Simulation summary

Cr3O5 (C2/c); GGA-PBE; density: 4.93 g/cm³; energy above competing phases: 7 meV/atom; cohesive energy: 5.44 eV/atom
Lu2TiO5 (Pnma); r²SCAN; density: 7.76 g/cm³; energy above competing phases: -4 meV/atom; cohesive energy: 7.14 eV/atom
Ba4Nb2WO12 (R3m); r²SCAN; density: 6.78 g/cm³; energy above competing phases: -2 meV/atom; cohesive energy: 6.42 eV/atom
YCr2Ge2 (I4/mmm); GGA-PBE; density: 6.40 g/cm³; energy above competing phases: 56 meV/atom; cohesive energy: 4.36 eV/atom; states at Fermi level: 0.49 per eV per atom
Hf2MnNi (Fm-3m); r²SCAN; density: 12.44 g/cm³; energy above competing phases: 127 meV/atom; cohesive energy: 5.35 eV/atom; states at Fermi level: 0.50 per eV per atom
nickeline (NiAs) (P6_3/mmc); r²SCAN+rVV10; density: 7.95 g/cm³; energy above competing phases: 6 meV/atom; cohesive energy: 4.30 eV/atom; states at Fermi level: 0.46 per eV per atom; vs observed: density 7.57 g/cm³ (niccolite, 273 K)
CaBi2Te4 (R-3m); r²SCAN+rVV10; density: 6.67 g/cm³; energy above competing phases: 23 meV/atom; cohesive energy: 3.19 eV/atom
Lu2H2TeSe (Pmc21); r²SCAN; density: 9.06 g/cm³; energy above competing phases: 20 meV/atom; cohesive energy: 4.36 eV/atom
GdTe2O5Cl (I4/mmm); r²SCAN+rVV10; density: 6.86 g/cm³; energy above competing phases: -7 meV/atom; cohesive energy: 4.70 eV/atom
Rb2MgNiCl6 (P4/mmm); r²SCAN+rVV10; density: 3.31 g/cm³; energy above competing phases: 26 meV/atom; cohesive energy: 3.57 eV/atom
LiFeTiO4 (P2_12_12_1); r²SCAN+U; density: 3.99 g/cm³; energy above competing phases: 22 meV/atom
CaH(BH4) (Pmn2_1); r²SCAN; density: 1.53 g/cm³; energy above competing phases: 19 meV/atom; cohesive energy: 3.29 eV/atom
Li2CuPO4 (Pmn2_1); r²SCAN; density: 3.56 g/cm³; energy above competing phases: 55 meV/atom; cohesive energy: 4.85 eV/atom
Ba6Co5NbO17 (P1); r²SCAN+U; density: 6.14 g/cm³; energy above competing phases: 2 meV/atom
Ag2VO4 (Cmcm); r²SCAN; density: 5.76 g/cm³; energy above competing phases: 43 meV/atom; cohesive energy: 4.45 eV/atom; states at Fermi level: 0.26 per eV per atom
Co3PtO6 (R3); r²SCAN+U; density: 7.82 g/cm³; energy above competing phases: 99 meV/atom; states at Fermi level: 0.23 per eV per atom